Computed values

Compound	Space group	System	Functional	Remark	Result
α-cristobalite SiO2(101) with 4.9 single silanols per nm²	-	loss peak (mostly the O-H stretch of OH bonded to Si) in the infrared difference spectrum (after less before, reacting groups only, field normal to the surface, 20 cm-1 line width) of the step O-SiMe3* + [AlMe2(OiPr)]2 → O-Al2Me3(OiPr)2* + SiMe4 (earlier: SiMe3(NMe2) binds at O-H and loses NMe2 as HNMe2), 1.6 nm² cell	r²SCAN+rVV10	such values missed their lab check in r2SCAN+rVV10; the product may have lower forms	harmonic frequency 3782 cm⁻¹
NH2/H-terminated Si(100)-(2×1) (one of each per dimer, all NH2 on the same side of the dimer row)	-	band of the Si-N stretch of NH bonded to Hf and Si (one mode per cell) at the reacting site after the step N-H* + Hf(NEtMe)4 → N-Hf(NEtMe)3* + HNEtMe, cell area 1.2 nm²	rev-vdW-DF2	the product may have lower forms	harmonic frequency 827 cm⁻¹
polar orthorhombic HfO2	Pca21	Ta–H complex (Ta_{Hf}–H_{i}), charge -3, C1 symmetry, local vibrational mode: the highest of 3	HSE06 at r²SCAN's lattice	-	harmonic vibrational frequency 1895 cm⁻¹